Computed values

Within ωB97M-V//r2SCAN+rVV10, the reaction Al* + 3 F* + 2 SiBr4(g) → Al vacancy + AlFBr2(g) + 2 SiFBr3(g) at a top Al atom (originally bonded to 5 F) on amorphous AlF3 (1.39 nm² slab cell) (remark: r2SCAN+rVV10 missed its lab check on which materials etch; one site of one small amorphous model) is found to have an overall reaction energy per atom removed of 3.56 eV. Os (hcp) bicrystal with a (22-41) symmetric tilt boundary, rotation axis [1-100] was studied in RPBE (remark: not checked against measurements), where its work of separation of the interface equals 5.46 J m⁻².